r2SCAN+rVV10 predicts that a polar o-phase (Pca21) Hf0.5Zr0.5O2 (111) layer between two grounded Rh (111) contacts (6 cation planes thick, ordered alloy, fcc Rh strained to fit the film, abrupt single-domain model, polarization counted from cubic fluorite, with 1/2 O removed and 1/2 F added for each outermost cation at its top interface, polarized toward the top interface, at the interface that the polarization points toward) (remark: not checked against measurements) has an areal density of contacts from the film's Zr to the electrode's Rh of 15.5 per nm², a shortest length of contacts from the film's Zr to the electrode's Rh of 2.83 Å and a mean length of contacts from the film's Zr to the electrode's Rh of 3.19 Å.
DFT-HSE06 gives interstitial Pt (Pt_i) in silicon (overall spin moment 1 μB when the defect charge is +1, 0 μB when it is 0) (remark: from an extrapolated curve; such barriers missed their lab check, and real ones can be far lower) a Marcus capture barrier (electron capture at charge +1) of 2.49 eV, a classical capture barrier from the configuration-coordinate curves (hole capture at charge 0) of 0.01 eV and a Marcus capture barrier (hole capture at charge 0) of 0.01 eV.